{"formula": "Sb6/Al(111)", "case": "lowest-energy structure found, unreacted with the surface", "xc": "DFT (PBEsol)", "remark": "the same calculation in r2SCAN+rVV10 missed its lab check", "energy per atom to break the cluster up completely into isolated adatoms on the surface [eV]": -0.16, "energy to remove one atom from the cluster as an isolated adatom [eV]": -0.18, "E_bind per atom, free-atom reference (positive = stable) [eV]": 3.40, "binding energy relative to separate adsorbed clusters of 4 and 2 atoms (positive if bound) [eV]": -0.05, "binding energy relative to separate adsorbed clusters of 3 and 3 atoms (positive if bound) [eV]": -0.23}
{"formula": "a 6-atom Zn cluster on monolayer MoTe2", "case": "lowest form found, unreacted with the surface", "xc": "HSE06+D3(BJ)//r²SCAN+rVV10", "remark": "the same calculation in r2SCAN+rVV10 missed its lab check; a larger cell may hold a lower, longer shape", "energy per atom to break the cluster up completely into isolated adatoms on the surface [eV]": 0.12, "E_bind per atom, free-atom reference (positive = stable) [eV]": 0.59, "binding energy relative to separate adsorbed clusters of 4 and 2 atoms (positive if bound) [eV]": 0.48}
{"formula": "a 2-atom Nb cluster on bare wurtzite ZnO(10-10)", "case": "lowest form found, unreacted with the surface", "xc": "r²SCAN+rVV10", "remark": "this method missed its lab check; rests on an intact structure that is metastable against reacting with the surface", "energy per atom to break the cluster up completely into isolated adatoms on the surface [eV]": 1.08, "energy to remove one atom from the cluster as an isolated adatom [eV]": 2.16, "energy per atom relative to the bulk metal [eV]": 2.25, "E_bind per atom, free-atom reference (positive = stable) [eV]": 4.51}
{"formula": "2-atom Nb cluster supported on α-cristobalite SiO₂(101) with a single-silanol density of 4.9 nm⁻²", "case": "lowest-energy structure found, unreacted with the surface", "xc": "HSE06+D3(BJ)//r²SCAN+rVV10", "remark": "the same calculation in r2SCAN+rVV10 missed its lab check; rests on an intact structure that is metastable against reacting with the surface", "energy per atom to break the cluster up completely into isolated adatoms on the surface [eV]": 1.49, "energy to remove one atom from the cluster as an isolated adatom [eV]": 2.98, "E_bind per atom, free-atom reference (positive = stable) [eV]": 2.55}
{"formula": "a 5-atom Cu cluster on hydroxylated monoclinic HfO2(-111), with 2.3 terminal OH and 2.3 bridging OH per nm²", "case": "lowest form found, unreacted with the surface", "xc": "DFT (PBEsol)", "remark": "the same calculation in r2SCAN+rVV10 missed its lab check; the flat form isn't level", "energy per atom to break the cluster up completely into isolated adatoms on the surface [eV]": 1.23, "energy to remove one atom from the cluster as an isolated adatom [eV]": 0.99}
{"formula": "2-atom Mg nanocluster on adsorbate-free beta-Mo₂N(001)", "case": "lowest-energy structure found, unreacted with the surface", "xc": "DFT (PBEsol)", "remark": "the same calculation in r2SCAN+rVV10 missed its lab check", "energy per atom to break the cluster up completely into isolated adatoms on the surface [eV]": 0.12, "energy to remove one atom from the cluster as an isolated adatom [eV]": 0.24, "energy per atom relative to the bulk metal [eV]": -0.25, "E_bind per atom, free-atom reference (positive = stable) [eV]": 1.96}
{"formula": "Co_6 cluster on the clean m-WO₃(001) surface", "case": "lowest-energy structure found, unreacted with the surface", "xc": "HSE06+D3(BJ)//r²SCAN+rVV10", "remark": "the same calculation in r2SCAN+rVV10 missed its lab check; may include a change of the surface itself; an atom lies within the surface; includes the cost of raising sunken adatoms to the surface; the program warned about an electronic state; the flat form isn't level", "energy per atom to break the cluster up completely into isolated adatoms on the surface [eV]": -0.97}
{"formula": "Re_3 on Mo(110)-(2×1)-O (0.5 ML, threefold hollow sites)", "case": "putative ground state, reactive adsorption included", "xc": "RPBE", "remark": "the same calculation in r2SCAN+rVV10 missed its lab check; it reacts with the surface, and a lower structure may well be missing", "energy per atom to break the cluster up completely into isolated adatoms on the surface [eV]": 1.29, "energy per atom relative to the bulk metal [eV]": 1.49, "E_bind per atom, free-atom reference (positive = stable) [eV]": 5.55}
{"formula": "a 5-atom Pt cluster on bare RuO2(110)", "case": "lowest form found, unreacted with the surface", "xc": "r²SCAN+rVV10", "remark": "this method missed its lab check; the slab's magnetism may be an artefact", "energy per atom to break the cluster up completely into isolated adatoms on the surface [eV]": 1.39, "energy to remove one atom from the cluster as an isolated adatom [eV]": 2.27, "energy per atom relative to the bulk metal [eV]": 1.26, "E_bind per atom, free-atom reference (positive = stable) [eV]": 4.85, "binding energy relative to separate adsorbed clusters of 3 and 2 atoms (positive if bound) [eV]": 2.84}
{"formula": "a 3-atom In cluster on bare CoSi2(111), ending in a Si-Co-Si trilayer", "case": "lowest form found, unreacted with the surface", "xc": "RPBE", "remark": "the same calculation in r2SCAN+rVV10 missed its lab check", "energy per atom to break the cluster up completely into isolated adatoms on the surface [eV]": -0.08, "energy to remove one atom from the cluster as an isolated adatom [eV]": -0.13, "E_bind per atom, free-atom reference (positive = stable) [eV]": 2.59}
{"formula": "Ru2 cluster adsorbed on clean InP(110)", "case": "putative ground state, reactive adsorption included", "xc": "r²SCAN+rVV10", "remark": "this method missed its lab check; may include a change of the surface itself; an atom lies within the surface; it reacts with the surface, and a lower structure may well be missing", "energy per atom to break the cluster up completely into isolated adatoms on the surface [eV]": 0.30}
{"formula": "a 3-atom Mg cluster on bare ZrN(100)", "case": "lowest form found, unreacted with the surface", "xc": "DFT (PBEsol)", "remark": "the same calculation in r2SCAN+rVV10 missed its lab check", "energy per atom to break the cluster up completely into isolated adatoms on the surface [eV]": 0.32, "energy to remove one atom from the cluster as an isolated adatom [eV]": 0.52, "energy per atom relative to the bulk metal [eV]": 0.33, "E_bind per atom, free-atom reference (positive = stable) [eV]": 1.39}